DFT results

We ran MACE-MPA-0 (machine-learned potential) on Ti3Mg5 [Pmmm] and found that its Voigt–Reuss–Hill shear modulus is 23.29 GPa, its Hill-averaged Young's modulus is 61.79 GPa, its ν_VRH is 0.326, its aggregate compressional wave velocity VP is 5.736 km/s, its transverse wave speed cT in a polycrystalline solid is 2.913 km/s and its θD from elastic constants is 357.8 K.
When V3Mn2Fe [P4/mmm] is calculated with MACE-MPA-0 (machine-learned potential), the Voigt–Reuss–Hill shear modulus is 99.86 GPa, the Hill-averaged Young's modulus is 261.3 GPa, the elastic stiffness coefficient c11 is 386.6 GPa, the elastic stiffness coefficient c12 is 144.3 GPa, the elastic stiffness coefficient c13 is 147.6 GPa and the elastic stiffness coefficient c33 is 392.6 GPa.
We ran PET-OMat-S (machine-learned potential) on CaNi2Ga [R-3m] and found that its Voigt–Reuss–Hill shear modulus is 29.10 GPa, its Hill-averaged Young's modulus is 76.01 GPa, its elastic stiffness coefficient c11 is 162.7 GPa, its elastic stiffness coefficient c12 is 73.71 GPa, its elastic stiffness coefficient c13 is 21.69 GPa and its elastic stiffness coefficient c33 is 83.04 GPa.
We ran PET-OMat-S (machine-learned potential) on ordered Cs0.5K0.25Rb0.25CaSb [I4mm] and found that its Voigt–Reuss–Hill shear modulus is 8.49 GPa, its Hill-averaged Young's modulus is 21.89 GPa, its highest zone-center phonon frequency of the computed cell is 215.4 cm^-1, its excess enthalpy over a mechanical mixture of P4mm CsRbCa2Sb2 and P4mm CsKCa2Sb2 is 0.207 meV per atom, its ν_VRH is 0.289 and its aggregate compressional wave velocity VP is 2.912 km/s.
When CdAs2 [I4_122] is calculated with GGA-PBEsol, the Voigt–Reuss–Hill shear modulus is 20.31 GPa, the Hill-averaged Young's modulus is 52.99 GPa, the elastic stiffness coefficient c11 is 50.96 GPa, the elastic stiffness coefficient c12 is 38.86 GPa and the elastic stiffness coefficient c13 is 37.08 GPa.
When Ru2HfGe2 [I4/mmm] is calculated with PET-OMat-S (machine-learned potential), the Voigt–Reuss–Hill shear modulus is 41.05 GPa, the Hill-averaged Young's modulus is 114.3 GPa, the elastic stiffness coefficient c11 is 217.7 GPa, the elastic stiffness coefficient c12 is 154.8 GPa, the elastic stiffness coefficient c13 is 143.1 GPa and the elastic stiffness coefficient c33 is 274.8 GPa.
We ran PET-MAD-S 1.6 (machine-learned potential) on Hg6S2Te3Se [P1] and found that its Voigt–Reuss–Hill shear modulus is 13.20 GPa, its Hill-averaged Young's modulus is 36.05 GPa, its highest zone-center phonon frequency of the computed cell is 254.3 cm^-1, its excess enthalpy over a mechanical mixture of Cmc21 Hg3SSe2 and Cmc21 Hg3STe2 is 3.012 meV per atom, its ν_VRH is 0.365 and its aggregate compressional wave velocity VP is 2.847 km/s.
When Cs4KClI4 [Immm] is calculated with MACE-MPA-0 (machine-learned potential), the Voigt–Reuss–Hill shear modulus is 4.37 GPa, the Hill-averaged Young's modulus is 11.33 GPa, the highest zone-center phonon frequency of the computed cell is 124.6 cm^-1, the ν_VRH is 0.295, the aggregate compressional wave velocity VP is 2.086 km/s and the transverse wave speed cT in a polycrystalline solid is 1.125 km/s.
We ran SevenNet-0 (machine-learned potential) on Mg3AlN3 [P4/mmm] and found that its Voigt–Reuss–Hill shear modulus is 47.63 GPa, its Hill-averaged Young's modulus is 125.0 GPa, its elastic stiffness coefficient c11 is 246.7 GPa, its elastic stiffness coefficient c12 is 71.61 GPa, its elastic stiffness coefficient c13 is 32.18 GPa and its elastic stiffness coefficient c33 is 237.5 GPa.
We ran GGA-PBEsol on MgGeTe2 [R-3m] and found that its Voigt–Reuss–Hill shear modulus is 30.94 GPa, its Hill-averaged Young's modulus is 77.69 GPa, its elastic stiffness coefficient c11 is 95.96 GPa, its elastic stiffness coefficient c12 is 27.11 GPa and its elastic stiffness coefficient c13 is 37.53 GPa.
We ran Stillinger-Weber (force field) on ordered HgS0.25Se0.75 [Cm] and found that its Voigt–Reuss–Hill shear modulus is 20.00 GPa, its Hill-averaged Young's modulus is 53.55 GPa, its ν_VRH is 0.339, its aggregate compressional wave velocity VP is 3.176 km/s, its transverse wave speed cT in a polycrystalline solid is 1.568 km/s and its θD from elastic constants is 174.0 K.
When L12 Ni3Pd is calculated with SevenNet-0 (machine-learned potential), the Voigt–Reuss–Hill shear modulus is 55.36 GPa, the Hill-averaged Young's modulus is 150.7 GPa, the elastic stiffness coefficient c11 is 214.9 GPa, the elastic stiffness coefficient c12 is 164.4 GPa, the elastic stiffness coefficient c44 is 92.96 GPa and the ν_VRH is 0.361.
When GaIn6N2As5 [R3m] is calculated with PET-OMat-S (machine-learned potential), the Voigt–Reuss–Hill shear modulus is 25.62 GPa, the Hill-averaged Young's modulus is 66.90 GPa, the elastic stiffness coefficient c11 is 90.58 GPa, the elastic stiffness coefficient c12 is 38.47 GPa, the elastic stiffness coefficient c13 is 35.60 GPa and the elastic stiffness coefficient c33 is 119.0 GPa.
We ran PET-OMat-S (machine-learned potential) on Sr6Bi3IBr2 [C2/m] and found that its Voigt–Reuss–Hill shear modulus is 10.80 GPa, its Hill-averaged Young's modulus is 27.22 GPa, its highest zone-center phonon frequency of the computed cell is 127.2 cm^-1, its excess enthalpy over a mechanical mixture of R-3m Sr2BiI and R-3m Sr2BiBr is 3.643 meV per atom, its ν_VRH is 0.261 and its aggregate compressional wave velocity VP is 2.591 km/s.
We ran Stillinger-Weber (force field) on Cd2HgSe2Te [Cm] and found that its Voigt–Reuss–Hill shear modulus is 23.00 GPa, its Hill-averaged Young's modulus is 59.63 GPa, its ν_VRH is 0.296, its aggregate compressional wave velocity VP is 3.465 km/s, its transverse wave speed cT in a polycrystalline solid is 1.865 km/s and its θD from elastic constants is 200.0 K.
When SrTlO6I [P312] is calculated with GGA-PBEsol, the Voigt–Reuss–Hill shear modulus is 33.55 GPa, the Hill-averaged Young's modulus is 88.47 GPa, the elastic stiffness coefficient c11 is 168.6 GPa, the elastic stiffness coefficient c12 is 99.77 GPa and the elastic stiffness coefficient c13 is 46.50 GPa.
We ran PET-OMat-S (machine-learned potential) on TiNbAgAl5 [P4/mmm] and found that its Voigt–Reuss–Hill shear modulus is 65.95 GPa, its Hill-averaged Young's modulus is 165.5 GPa, its elastic stiffness coefficient c11 is 181.4 GPa, its elastic stiffness coefficient c12 is 103.7 GPa, its elastic stiffness coefficient c13 is 61.39 GPa and its elastic stiffness coefficient c33 is 198.1 GPa.
When TiVN [P3m1] is calculated with MACE-MPA-0 (machine-learned potential), the Voigt–Reuss–Hill shear modulus is 71.05 GPa, the Hill-averaged Young's modulus is 187.9 GPa, the elastic stiffness coefficient c11 is 282.8 GPa, the elastic stiffness coefficient c12 is 91.82 GPa, the elastic stiffness coefficient c13 is 123.4 GPa and the elastic stiffness coefficient c33 is 364.5 GPa.
We ran SevenNet-l3i5 (machine-learned potential) on MnSnAl [P4_2/mmc] and found that its Voigt–Reuss–Hill shear modulus is 35.83 GPa, its Hill-averaged Young's modulus is 93.17 GPa, its elastic stiffness coefficient c11 is 151.5 GPa, its elastic stiffness coefficient c12 is 31.88 GPa, its elastic stiffness coefficient c13 is 45.52 GPa and its elastic stiffness coefficient c33 is 151.1 GPa.
We ran GFN1-xTB (tight binding) on ordered Ga0.8Al0.2As [I-4] and found that its Voigt–Reuss–Hill shear modulus is 26.77 GPa, its Hill-averaged Young's modulus is 68.33 GPa, its ν_VRH is 0.276, its Vickers hardness (empirical model) is 4.042 GPa, its aggregate compressional wave velocity VP is 4.247 km/s and its transverse wave speed cT in a polycrystalline solid is 2.361 km/s.
When Ta3Al5 [Cmmm] is calculated with PET-OMAD-S (machine-learned potential), the Voigt–Reuss–Hill shear modulus is 69.02 GPa, the Hill-averaged Young's modulus is 177.9 GPa, the ν_VRH is 0.289, the aggregate compressional wave velocity VP is 5.147 km/s, the transverse wave speed cT in a polycrystalline solid is 2.805 km/s and the θD from elastic constants is 369.4 K.
We ran SevenNet-l3i5 (machine-learned potential) on LiZrIrNi [F-43m] and found that its Voigt–Reuss–Hill shear modulus is 31.56 GPa, its Hill-averaged Young's modulus is 87.75 GPa, its elastic stiffness coefficient c11 is 152.4 GPa, its elastic stiffness coefficient c12 is 123.6 GPa, its elastic stiffness coefficient c44 is 53.00 GPa and its ν_VRH is 0.390.
We ran PET-MAD-S 1.6 (machine-learned potential) on ordered In0.8Ga0.2P0.8As0.2 [Imm2] and found that its Voigt–Reuss–Hill shear modulus is 32.60 GPa, its Hill-averaged Young's modulus is 83.80 GPa, its ν_VRH is 0.285, its Vickers hardness (empirical model) is 4.923 GPa, its aggregate compressional wave velocity VP is 4.743 km/s and its transverse wave speed cT in a polycrystalline solid is 2.600 km/s.
We ran GGA-PBEsol on ordered In0.25Ga0.75P0.75Sb0.25 [P3m1] and found that its Voigt–Reuss–Hill shear modulus is 35.85 GPa, its Hill-averaged Young's modulus is 91.27 GPa, its elastic stiffness coefficient c11 is 116.0 GPa, its elastic stiffness coefficient c12 is 48.53 GPa, its elastic stiffness coefficient c13 is 32.00 GPa and its elastic stiffness coefficient c33 is 146.4 GPa.